- La2LuSn2 (space group Immm), at the lattice parameters of La2ScSn2: r²SCAN mean distance to the nearest neighbour 3.121 Å, mean distance from the Lu site to its 4 nearest neighbours 2.974 Å
- ScCoBC (space group Pmm2): MACE-MPA-0 (machine-learned potential) volume 11 Å³ per atom
- RbLiH2Br2Cl2 (space group C2), [010] axis strained uniaxially by -1.2%: GGA-PBEsol hole mass (harmonic mean over directions) 1.545 m_e
- HfW2S8 (space group P-3m1): AK13 (remark: doubtful) electron effective mass 0.77 electron masses